Q: What does DFT-PBE give for Na3F2Cl (space group C2/c) (remark: doubtful: it includes the strain energy of another functional's geometry)?
A: The ΔEf is -2.35 eV per atom.

Task: estimate the PET-OMat-S (machine-learned potential) result for TaSiC2 (space group P3m1) (under biaxial strain of -1.2% in the (0001) plane).
Answer: V/N 12.2 A^3/atom